DFT results

According to PBE+D3(BJ), a 2D sheet of InS in P6₃/mmc (N = 2 layers) has an ionization potential of 6.12 eV. At the LAK level, a GaIn₄P₃As₂(112̄0) slab in R3m (8.3 Å thick film) shows an electron affinity of 3.75 eV.